* amorphous Ga-Zn-O with Ga:Zn = 5:1, Ga atom (bonded to 4 O; 3.69 Å from the defect) at interstitial H (charge +1; as a hydroxyl; nearest metals Ga at 2.4 Å, Ga at 2.5 Å, Ga at 2.9 Å, Ga at 3.1 Å and Zn at 3.3 Å): r²SCAN (remark: such values missed their lab check; a learned potential made the glass) C_Q(⁷¹Ga) -19.0 MHz, asymmetry ηQ of the quadrupole coupling tensor 0.65
* amorphous InGaZnO4 with 6.9 OH/nm², band of the symmetric C-H stretch of CH3 bonded to Sn (3 modes per cell) at the reacting site before the step O-SnMe3* + H2O → O-SnMe2(OH)* + CH4 (earlier: SnMe4 binds at O-H and loses Me as CH4), cell area 1.2 nm²: GGA-PBEsol (remark: such values missed their lab check in r2SCAN+rVV10; one small patch, and a learned potential made the glass) harmonic band position averaged over modes with intensities as weights 2948 1/cm